DFT results

PET-MAD-S 1.6 (machine-learned potential) predicts that MgZn2SSe2 (space group Immm) has a Hill shear modulus of 41.81 GPa, an isotropic Young's modulus in the Voigt–Reuss–Hill (VRH) scheme of 106.2 GPa, a Poisson's ratio (Voigt–Reuss–Hill average) of 0.270, a vL (polycrystal) of 5.071 km s⁻¹, an aggregate shear-wave velocity VS of 2.846 km s⁻¹ and a θD^el of 356.5 K. PET-OMat-S (machine-learned potential) gives HfNi6Al (space group P4/mmm) a Hill shear modulus of 90.24 GPa, an isotropic Young's modulus in the Voigt–Reuss–Hill (VRH) scheme of 232.8 GPa, a C11 of 270.4 GPa, a C12 of 135.2 GPa, a C13 of 149.9 GPa and a C33 of 251.0 GPa. PET-OMat-S (machine-learned potential) predicts that LaCd2HgSi (space group I4mm) has a Hill shear modulus of 33.11 GPa, an isotropic Young's modulus in the Voigt–Reuss–Hill (VRH) scheme of 85.06 GPa, a C11 of 107.6 GPa, a C12 of 44.98 GPa, a C13 of 46.88 GPa and a C33 of 99.12 GPa. SevenNet-l3i5+D3(BJ) (machine-learned potential) predicts that Rb2H2S (space group C2/c) has a Hill shear modulus of 5.25 GPa, an isotropic Young's modulus in the Voigt–Reuss–Hill (VRH) scheme of 14.01 GPa, a Poisson's ratio (Voigt–Reuss–Hill average) of 0.335, a vL (polycrystal) of 2.621 km s⁻¹, an aggregate shear-wave velocity VS of 1.305 km s⁻¹ and a θD^el of 155.4 K. PET-OMAD-S (machine-learned potential) gives Cu4TiTe4 (space group I-42m) a Hill shear modulus of 23.71 GPa, an isotropic Young's modulus in the Voigt–Reuss–Hill (VRH) scheme of 62.72 GPa, a C11 of 78.87 GPa, a C12 of 44.47 GPa, a C13 of 49.00 GPa and a C33 of 90.55 GPa. PET-OMat-S (machine-learned potential) gives Mg3Cd2ZnTe6 (space group P-4m2) a Hill shear modulus of 13.79 GPa, an isotropic Young's modulus in the Voigt–Reuss–Hill (VRH) scheme of 36.67 GPa, a C11 of 57.93 GPa, a C12 of 19.06 GPa, a C13 of 30.15 GPa and a C33 of 47.97 GPa. MACE-MPA-0 (machine-learned potential) gives NaSr2AcTeSe3 (space group Pm) a Hill shear modulus of 22.76 GPa, an isotropic Young's modulus in the Voigt–Reuss–Hill (VRH) scheme of 56.46 GPa, a largest normal-mode wavenumber at the simulation cell's Brillouin-zone center of 166.5 1/cm, a ΔE_mix vs. P2/m NaSr2AcTe4 and P2/m NaSr2AcSe4 of 4.195 meV atom⁻¹, a Poisson's ratio (Voigt–Reuss–Hill average) of 0.240 and a vL (polycrystal) of 3.630 km s⁻¹. PET-MAD-S 1.6 (machine-learned potential) gives CdMgSSe (space group P-4m2) a Hill shear modulus of 17.71 GPa, an isotropic Young's modulus in the Voigt–Reuss–Hill (VRH) scheme of 47.86 GPa, a C11 of 83.46 GPa, a C12 of 31.46 GPa, a C13 of 47.49 GPa and a C33 of 62.93 GPa. PET-OMAD-S (machine-learned potential) gives Ti2Ta5Mo (space group I4/mmm) a Hill shear modulus of 27.09 GPa, an isotropic Young's modulus in the Voigt–Reuss–Hill (VRH) scheme of 77.02 GPa, a C11 of 193.3 GPa, a C12 of 149.7 GPa, a C13 of 146.5 GPa and a C33 of 197.5 GPa. PET-OMat-S (machine-learned potential) predicts that K2Na2STe (space group P4mm) has a Hill shear modulus of 10.72 GPa, an isotropic Young's modulus in the Voigt–Reuss–Hill (VRH) scheme of 27.08 GPa, a C11 of 36.03 GPa, a C12 of 5.57 GPa, a C13 of 14.05 GPa and a C33 of 32.71 GPa. GGA-PBEsol gives Hf3TaCN3 (space group Pmm2) a Hill shear modulus of 178.5 GPa, an isotropic Young's modulus in the Voigt–Reuss–Hill (VRH) scheme of 444.4 GPa, a Poisson's ratio (Voigt–Reuss–Hill average) of 0.245, a vL (polycrystal) of 6.120 km s⁻¹, an aggregate shear-wave velocity VS of 3.557 km s⁻¹ and a θD^el of 523.0 K. MACE-MPA-0 (machine-learned potential) gives HfZrCGe (space group P-6m2) a Hill shear modulus of 87.53 GPa, an isotropic Young's modulus in the Voigt–Reuss–Hill (VRH) scheme of 222.8 GPa, a C11 of 273.5 GPa, a C12 of 112.9 GPa, a C13 of 111.0 GPa and a C33 of 253.1 GPa. PET-OMat-S (machine-learned potential) gives Ti4IrAu (space group P4/mmm) a Hill shear modulus of 60.45 GPa, an isotropic Young's modulus in the Voigt–Reuss–Hill (VRH) scheme of 159.2 GPa, a C11 of 224.9 GPa, a C12 of 97.50 GPa, a C13 of 128.4 GPa and a C33 of 158.3 GPa. MACE-MPA-0 (machine-learned potential) gives TaRhCu2 (space group I-4m2) a Hill shear modulus of 70.05 GPa, an isotropic Young's modulus in the Voigt–Reuss–Hill (VRH) scheme of 188.8 GPa, a C11 of 262.1 GPa, a C12 of 190.1 GPa, a C13 of 170.8 GPa and a C33 of 268.7 GPa. PET-OMAD-S (machine-learned potential) predicts that Mg3Cd4S5Se2 (space group R3m) has a Hill shear modulus of 14.76 GPa, an isotropic Young's modulus in the Voigt–Reuss–Hill (VRH) scheme of 40.64 GPa, a C11 of 76.33 GPa, a C12 of 48.20 GPa, a C13 of 40.31 GPa and a C33 of 83.35 GPa. GFN1-xTB (tight binding) predicts that Ag7Cu (space group Fm-3m) has a Hill shear modulus of 23.44 GPa, an isotropic Young's modulus in the Voigt–Reuss–Hill (VRH) scheme of 65.61 GPa, a C11 of 129.2 GPa, a C12 of 98.68 GPa, a C44 of 31.24 GPa and a Poisson's ratio (Voigt–Reuss–Hill average) of 0.400. PET-OMat-S (machine-learned potential) predicts that ScZrCo4 (space group F-43m) has a Hill shear modulus of 57.54 GPa, an isotropic Young's modulus in the Voigt–Reuss–Hill (VRH) scheme of 151.3 GPa, a C11 of 201.8 GPa, a C12 of 103.8 GPa, a C44 of 64.02 GPa and a Poisson's ratio (Voigt–Reuss–Hill average) of 0.315. PET-MAD-S 1.6 (machine-learned potential) predicts that MgAgBi (space group P4/nmm) has a Hill shear modulus of 11.68 GPa, an isotropic Young's modulus in the Voigt–Reuss–Hill (VRH) scheme of 32.53 GPa, a C11 of 84.30 GPa, a C12 of 18.89 GPa, a C13 of 44.80 GPa and a C33 of 70.82 GPa. GGA-PBEsol gives RbWF6 (space group R-3) a Hill shear modulus of 6.86 GPa, an isotropic Young's modulus in the Voigt–Reuss–Hill (VRH) scheme of 16.85 GPa, a C11 of 22.17 GPa, a C12 of 5.57 GPa, a C13 of 3.67 GPa and a C33 of 22.91 GPa. GGA-PBEsol predicts that Ga2InB2P5 (space group Cm) has a Hill shear modulus of 63.98 GPa, an isotropic Young's modulus in the Voigt–Reuss–Hill (VRH) scheme of 157.8 GPa, a Poisson's ratio (Voigt–Reuss–Hill average) of 0.233, an empirical Vickers hardness estimate of 9.661 GPa, a vL (polycrystal) of 6.623 km s⁻¹ and an aggregate shear-wave velocity VS of 3.909 km s⁻¹. PET-OMat-S (machine-learned potential) gives BaZnCd3 (space group I4mm) a Hill shear modulus of 9.79 GPa, an isotropic Young's modulus in the Voigt–Reuss–Hill (VRH) scheme of 26.74 GPa, a C11 of 40.51 GPa, a C12 of 33.29 GPa, a C13 of 25.61 GPa and a C33 of 49.85 GPa. PET-OMat-S+D3(BJ) (machine-learned potential) predicts that AlPSnS (space group P3m1) has a Hill shear modulus of 24.56 GPa, an isotropic Young's modulus in the Voigt–Reuss–Hill (VRH) scheme of 59.64 GPa, a C11 of 111.4 GPa, a C12 of 24.23 GPa, a C13 of 11.77 GPa and a C33 of 38.51 GPa. PET-OMat-S (machine-learned potential) predicts that Nb4GaSiN2 (space group P-6m2) has a Hill shear modulus of 60.76 GPa, an isotropic Young's modulus in the Voigt–Reuss–Hill (VRH) scheme of 163.3 GPa, a C11 of 225.9 GPa, a C12 of 110.7 GPa, a C13 of 188.0 GPa and a C33 of 259.8 GPa. MACE-MPA-0 (machine-learned potential) predicts that Ba3Sc2Cu2O5S2 (space group I4/mmm) has a Hill shear modulus of 41.35 GPa, an isotropic Young's modulus in the Voigt–Reuss–Hill (VRH) scheme of 106.2 GPa, a C11 of 147.3 GPa, a C12 of 84.40 GPa, a C13 of 53.27 GPa and a C33 of 93.67 GPa.